First-principles data

[DFT-r2SCAN] 8H-ZnS (P63mc), +1.6% biaxial strain in the (0001) plane: unit-cell edge length a = 3.870 Å, c-axis length = 24.67 Å, crystal density = 4.045 g/cm3, mean distance to the closest neighbouring atom = 2.338 Å, shortest center-to-vertex distance in the Zn coordination polyhedron = 2.337 Å, longest Zn bond length in the first coordination shell = 2.357 Å [observed: unstrained ZnS (8H, P63mc): a = 3.82, c = 24.96 Å; unstrained ZnS (wurtzite 2H, P63mc): density 4.09 g/cm³ (X-ray density)]
[PBE+U] Ba2Sr2V3O10 (Fmm2): unit-cell edge length a = 5.700 Å, b-axis length = 28.16 Å, c-axis length = 5.673 Å
[DFT-r2SCAN] ordered Zr0.5Ti0.5O2 (P2_1/m), at 6 GPa (remark: doubtful: the cell's symmetry or starting geometry may have kept it from a lower structure): unit-cell edge length a = 6.202 Å, b-axis length = 3.635 Å, c-axis length = 6.603 Å, crystal density = 5.299 g/cm3, mean distance to the closest neighbouring atom = 1.907 Å, shortest center-to-vertex distance in the Ti coordination polyhedron = 1.778 Å [observed: Zr0.5Ti0.5O2 (orthorhombic, Pbcn) at ambient pressure: density 5.15 g/cm³ (theoretical density from unit cell)]
[DFT-r2SCAN] In2GaAlO6 (Cm), +1% biaxial strain in the (001) plane: unit-cell edge length a = 12.26 Å, b-axis length = 3.155 Å, c-axis length = 6.364 Å, crystal density = 5.949 g/cm3, mean distance to the closest neighbouring atom = 1.942 Å, shortest center-to-vertex distance in the In coordination polyhedron = 2.000 Å
[PBE+D3(BJ)] Sn3S4Se2 (P3m1): unit-cell edge length a = 3.721 Å, c-axis length = 17.58 Å, crystal density = 5.061 g/cm3, mean distance to the closest neighbouring atom = 2.619 Å, shortest center-to-vertex distance in the S coordination polyhedron = 2.593 Å, longest S bond length in the first coordination shell = 2.603 Å
[DFT-PBEsol] Si4GeC3 (P-43m): unit-cell edge length a = 4.664 Å, crystal density = 3.616 g/cm3, mean distance to the closest neighbouring atom = 1.995 Å, shortest center-to-vertex distance in the Si coordination polyhedron = 1.964 Å, longest Si bond length in the first coordination shell = 2.211 Å
[PBE+U] GdNi2In7 (I4/mmm): unit-cell edge length a = 4.524 Å, c-axis length = 21.68 Å
[DFT-PBEsol] SrCaO2 (P-6m2): unit-cell edge length a = 3.412 Å, c-axis length = 5.984 Å, crystal density = 4.395 g/cm3, mean distance to the closest neighbouring atom = 2.454 Å, shortest center-to-vertex distance in the Ca coordination polyhedron = 2.434 Å, longest Ca bond length in the first coordination shell = 2.434 Å